First-principles data

the SiCN model cluster SiF3-N(CH3)2 at the third transition state of its silicon–nitrogen bond cleavage by H3PO4 in aqueous medium (3 further explicit waters, etchant at 1 mol/L, associative path; at this point: H transfer) was studied in B3LYP-D4/C-PCM, where its length of the Si–N bond to the leaving group equals 1.968 angstrom and its modulus of the imaginary frequency ω_i equals 411 cm-1.

Within r²SCAN+rVV10, a single Al adatom at an A step (with a square microfacet) of Re(0001) (remark: this method missed its lab check on metal adatoms) is found to have an adatom binding energy at the foot of the step, relative to the free atom (negative if bound) of -5.172 eV.

Within PBEsol, HfO2:(Mg,Mo) in the polar Pca2₁ phase, on 3.12% and 3.12% of cation sites respectively (zero stress, single Hf30MgMoO64 SQS, homogeneous polarization switching via the tetragonal phase) (remark: not checked against measurements) is found to have a transition-state energy for polarization switching, relative to the initial polar state of 60.4 meV per formula unit, a reaction energy of polarization switching, E_final − E_initial, without dopant rearrangement of -1.2 meV per formula unit and a half the switched polarization along c of 53.7 μC cm⁻².

Within RPBE on r²SCAN geometries, Ru migration by the vacancy mechanism in ScAl in Pm-3m (starting from Ru on Sc's site and a vacancy of Sc, whose lowest pair has Ru moved to Al's site) (remark: not checked against measurements; the whole cell distorts, so it may depend on the cell's size; an upper bound; activation energies built on it missed their lab check) is found to have a 3D migration barrier of 1.28 eV and a highest saddle-point energy for solute jumps, relative to the most stable solute–vacancy pair of 1.12 eV.

isolated Ag(ads) on biaxially strained Cu(111) (ε = −3%, compressive) was studied in r²SCAN+rVV10, where its nearest-neighbor Cu distance at the saddle point of the minimum-barrier hop equals 2.49 angstrom, its h_TS of the easiest hop (zero at the clean surface's outermost atom) equals 2.06 angstrom, its Bader charge at the saddle point for the most favorable hop equals 0.07 e and its absolute Hirshfeld spin moment of the adatom at the saddle point of the easiest hop equals 0.00 μ_B.

Ga diffusion in bulk hcp Ru was studied in RPBE (remark: the same calculation in r2SCAN missed its lab check), where its energy of substitutional Ga above the most favourable Ga configuration there equals 0.00 eV and its E(Ga_Ru + V_Ru pair) − E(most stable Ga state there) equals 2.34 eV.

Within r²SCAN-D4/SMD//B3LYP-D4, HCl-induced splitting of Al(OH)2(H2O)-PH2 (AlP model cluster) at its Al–P bond under aqueous conditions (alternative to the lowest reaction path found, bond from metal to entering group formed first, 3 extra explicit waters, c(etchant) = 1 mol/L, etchant fragments already together) (remark: this method missed its lab check; the metal has fewer neighbors than in many solids, so may react far more easily than its film; the metal may hold too few waters; ωB97M-V's barriers on metals are below measured ones) is found to have a ΔG‡(25 °C, largest rise from reactants or any earlier minimum) of 40.5 kJ/mol.

Within r²SCAN ΔSCF on r²SCAN+rVV10 geometries, a C atom (bonded to 2 H, C and S) of intact adsorbed EtSH on bare Cu2O(111) (coverage 0.81 per nm²) (remark: not checked against measurements; another termination may be more stable; the surface is metastable, as it has a lower form; less sure, as electrons probably drifted into a level that the hole pulls down) is found to have a core-level C 1s binding-energy shift relative to C bonded to 2 H, C and S in gaseous EtSH of -0.67 eV and a final-state (screening) part of the C 1s shift (relative to C bonded to 2 H, C and S in gaseous EtSH) of -1.96 eV.

the vapor-phase ligand metathesis of VCl4 with SiH2Cl2 giving VHCl3 and SiHCl3 was studied in PW6B95-D3(BJ)//ωB97X-D3(BJ) (remark: not checked against measurements), where its enthalpy of activation at 298 K (doublet pathway, from separated reactants) equals 88.2 kJ/mol.

gaseous Ti(NMe2)(OH)2 (name: (dimethylamido)dihydroxotitanium) was studied in binary-encounter-Bethe (BEB) theory on G0W0 levels//ωB97X-D3(BJ) (remark: not checked against measurements), where its total ionization cross section at an incident electron energy of 8 eV equals 0.0756 Å², its total ionization cross section at an incident electron energy of 10 eV equals 0.477 Å², its total ionization cross section at an incident electron energy of 12 eV equals 1.08 Å², its total ionization cross section at an incident electron energy of 15 eV equals 2.87 Å², its total ionization cross section at an incident electron energy of 20 eV equals 6.49 Å² and its total ionization cross section at an incident electron energy of 30 eV equals 11.6 Å².

An O atom (neighbours Zn at 1.93 Å (which has 4 O), Zn at 1.96 Å (4 O), Zn at 2.00 Å (4 O), In at 2.15 Å (5 O)) in amorphous In-Zn-O with In:Zn = 1:5 (quenched structure 3, no defects) was studied in HSE06 ΔSCF on r²SCAN geometries (remark: not checked against measurements; a learned potential made the glass), where its O 1s binding energy relative to the average for oxygen in the defect-free film equals -0.07 eV.

Within r²SCAN+rVV10, one Se atom on free-standing graphene with a single C vacancy whose 3 rim atoms are replaced by N (where it lands) (remark: within the noise) is found to have a 3rd highest guest harmonic frequency in the rigid-membrane approximation of 99 cm-1.

H elimination from adsorbed cyclo[C(CHCH2)CHCHCHCH] to adsorbed cyclo[C(CHCH2)CCHCHCH] plus adsorbed H on the Al-terminated NiAl(100) surface was studied in r²SCAN+rVV10//rev-vdW-DF2 (remark: not checked against measurements), where its reaction energy E_rxn, non-interacting separate adsorbates equals 0.39 eV.

An O atom (neighbours Ga at 1.84 Å (which has 4 O), Ga at 1.94 Å (5 O), Zn at 2.03 Å (5 O), Zn at 2.15 Å (5 O)) in amorphous Ga-Zn-O with Ga:Zn = 2:1 (undefected host, quenched structure no. 2, broadening width 1 eV, energies corrected to reproduce the experimental peak in ZnO) was studied in r²SCAN with half a core hole (remark: not checked against measurements; a learned potential made the glass), where its O K-edge absorption intensity at the top of peak 1 of 3 (as a cross section) equals 1.04 Mb, its maximum cross-section σ_max of O K-edge absorption peak 2 of 3 equals 0.98 Mb and its oxygen K-edge X-ray absorption cross section at peak 3 of 3 equals 0.97 Mb.

Within B3LYP-D4/C-PCM, the oxidation of the Si–H bond of SiF3-H in aqueous H2O2/HF solution (3 additional explicit water molecules, 1 M preassociated etchant, stepwise oxidation) (remark: this method missed its lab check) is found to have a free energy difference at 25 °C between the two points that fix the ωB97M-V barrier (upper minus lower) of 59.2 kJ/mol.

Within HISS, interstitial oxygen close to the interface of a HfO2/SiO2 bilayer on (001)-oriented Si0.5Ge0.5 biaxially strained to the Si lattice constant (d = 0.1 Å from interface 1 (upper Si0.5Ge0.5(001)/a-SiO2 interface) into amorphous SiO2, q = 0: 2 Si neighbours, q = -2: 2 Si neighbours) (remark: one site in one model; one charge is only metastable; the defect moves or rebonds away from this site; not converged with the cell's size; the same calculation in HSE06 missed its lab check) is found to have an energy of the 0/-1 transition level relative to the valence-band edge of Si0.5Ge0.5 of 2.34 eV, an energy of the 0/-2 transition level relative to the valence-band edge of Si0.5Ge0.5 of 1.76 eV and an energy of the -1/-2 transition level relative to the valence-band edge of Si0.5Ge0.5 of 1.18 eV.

Zirconium diffusion via vacancies in cubic gold dialuminide in Fm-3m (replacing aluminum, with an aluminum-site vacancy as its partner) was studied in r2SCAN (remark: this method missed its lab check), where its E_a for diffusion at constant c_v equals 0.79 eV.

Within LDA, polar o-phase HfO2 (Pca2_1) doped with Sr on 3.12% of cation sites, with 1.56% of the O sites vacant for charge compensation and a further 1.56% vacant uncompensated (cell and ions relaxed to zero stress, single Hf31SrO62 SQS cell) (remark: not checked against measurements) is found to have an a-axis lattice constant of 5.189 angstrom, a cell parameter b of 4.977 angstrom and a cell parameter c of 5.013 angstrom.

Mg on Al's site next to N on O's site in alpha-Al2O3 in R-3c (charge +1, spin 1/2, about C1 symmetry, nucleus: Al with 6 O at 1.83 to 1.98 Å, 2.84 Å from the atom with the most spin) was studied in HSE06 (remark: the isotropic part lacks core polarization), where its isotropic component of the aluminum-27 hyperfine interaction equals 18.7 MHz and its axial part b of the aluminum-27 hyperfine interaction (A∥ = A_iso + 2b) equals 2.43 MHz.

Within PBEsol ΔSCF on r²SCAN+rVV10 geometries, a surface Si atom (bonded to 3 Si, and to F of the adsorbate; 2.9 Å below the adsorbate-free surface's top heavy atom) beside reacted SF4 (split into F2S (with no bond to the surface) and 2 × F (on Si)) on Si(100)-(2×1), with one OH and one H on each dimer, and every OH on the same side of the row (coverage 0.85 per nm²) (remark: its lab check passed, but had no case like this; the surface is metastable, as it has a lower form; other products may be lower) is found to have a Si 2p3/2 core ionization energy (relative to the vacuum level of the surface with no adsorbate, calibrated using one experimental peak) of 104.61 eV and a Si 2p3/2 relative binding energy (substrate line set to zero) of 0.90 eV.

an As dangling bond backed by one each of As, Ga and In, with an O atom added, near the interface of Al2O3 on As-terminated In0.5Ga0.5As(001) (0.9 Å beneath the top (001) surface of In0.5Ga0.5As, As-terminated, in contact with Al2O3, interface 1) was studied in HSE06 (remark: one site in one model; the passivant also bonds to other atoms; this method missed its lab check), where its isotropic As-75 hyperfine coupling constant of the atom with the largest spin density, charge state 0 equals 193.1 MHz.

a free-standing (100) film of 6 cation layers cut from antipolar orthorhombic (Pbca) HfO2 (indexed on a 10.0 × 5.2 × 5.0 Å cell, bare) was studied in HSE06 on r²SCAN+rVV10 geometries (remark: not checked against measurements; it may have no barrier to the lower form; only metastable), where its surface formation energy (mean of both faces) equals 1.95 J/m², its E_rel (reference: bulk monoclinic P21/c) equals 591.5 meV per cation and its magnitude of the vacuum-level offset between the two faces equals 0.00 eV.

Cadmium diffusion via vacancies in cubic rhodium aluminide in Pm-3m (replacing rhodium, with a rhodium-site vacancy as its partner) was studied in PBEsol on r²SCAN geometries (remark: the same calculation in r2SCAN missed its lab check; may not be converged with the cell's size; an upper bound), where its E_a for diffusion at constant c_v equals 3.26 eV.

Within rev-vdW-DF2, CH3CH* → CH2CH* + H* on Ir(100) (remark: this method missed its lab check) is found to have an activation energy from the adsorbed reactant of 0.57 eV.

Be-doped tetragonal (P42/nmc) HfO2 with Be on 3.12% of cation sites and compensating vacancies on 1.56% of O sites (-2% biaxial strain relative to the polar phase's (111) plane, lowest-energy orientation for this phase, one Hf31BeO63 SQS cell) was studied in LDA (remark: not checked against measurements; the tetragonal cell is distorted, and is tetragonal only on average), where its min(a_pc, b_pc, c_pc) equals 5.023 angstrom, its intermediate-length cell edge in the pseudocubic setting equals 5.024 angstrom and its long-axis lattice parameter of the pseudocubic cell equals 5.056 angstrom.

Within harmonic transition-state theory on r²SCAN+rVV10//rev-vdW-DF2, AlH(CH3)2* → AlH(CH3)* + CH3* on Cl-precovered, Al-terminated Al3Ti(110) (10.0 Cl/nm²) (in-plane cell area 1.4 nm²) (remark: the same calculation in rev-vdW-DF2 missed its lab check on clean surfaces' barriers; the surface itself rearranges; the layer rearranges into a lower form than its reference; an adsorbed state may be short-lived; the layer has a lower arrangement that the search missed; may include a further rebuilding of the surface; only an estimate, as no saddle converged) is found to have a log10 of the reverse reaction rate per site in s⁻¹ at unit coverages and 300 °C of 11.6.

non-polar orthorhombic (Pbcn) Hf0.75Zr0.25O2 with Ge on 3.12% of the cation sites (stress-free, one quasi-random Hf23Zr8GeO64 cell) was studied in r²SCAN+rVV10, where its cell volume normalised by the number of cation sites equals 36.22 Å³.

Within PBEsol ΔSCF on r²SCAN+rVV10 geometries, a C atom (bonded to 3 H and C; C-C 1.49 Å) of intact adsorbed acetylacetone (enol) on Pt(111) (clean surface) (surface coverage 0.94 nm⁻²) (remark: its lab check passed, but had no case like this) is found to have an E_B(C 1s) (E_F = 0, calibrated to one experimental line) of 284.43 eV.

gaseous Cu(nacnac)(C2H4) (name: (N,N'-dimethyl-2,4-pentanediiminato)(ethylene)copper) was studied in B2GP-PLYP-D3(BJ)//ωB97X-D3(BJ) (remark: not checked against measurements; the ion is at best metastable), where its AEA (anion rearranges) equals -0.94 eV and its VDE of the rearranged anion equals 1.37 eV.

Within RPBE//r²SCAN+rVV10, the reaction Cu(PEt3)* + Cl* → Cu vacancy + CuCl(PEt3)(g) at a top Cu atom (originally bonded to 3 Cl) on CuCl(110) (1.60 nm² cell) (remark: not checked against measurements; the whole slab distorted, so it may not be the real surface) is found to have an E_des(etch product) of -0.10 eV.

Within harmonic transition-state theory on optB88-vdW//rev-vdW-DF2, the reaction Al(C2H5)3* → Al(C2H5)2* + C2H5* on Al-terminated Al3Ta(110) precovered with 5.7 Br per nm² (1.4 nm² cell) (remark: the same calculation in rev-vdW-DF2 missed its lab check on clean surfaces' barriers; an adsorbed state may be short-lived; the barrier may be far too high, as the path may not begin at the reactant's lowest pose; the layer rearranges into a higher form than its reference, and a lower one may exist; only an estimate, as no saddle converged; may be too fast, as any rise to the separated fragments isn't counted) is found to have a log10 k_fwd (s⁻¹) at 200 °C of 9.2, a log10 k_fwd (s⁻¹) at 300 °C of 10.0 and a log10 k_fwd (s⁻¹) at 400 °C of 10.5.

Within r²SCAN on HSE06 geometries, a substitutional silicon impurity at the germanium site adjacent to a substitutional hafnium impurity at the germanium site in quartz-type germanium(IV) oxide (charge +1, spin 1/2, about C1 symmetry, nucleus: Ge with 4 O at 1.73 to 1.76 Å, 3.48 Å from the atom with the most spin) (remark: HSE06, which gave the structure, may spread the hole too far) is found to have a ⁷³Ge quadrupolar coupling constant of -24.7 MHz and a spin density integrated over the atom's Voronoi cell of -0.002 electrons.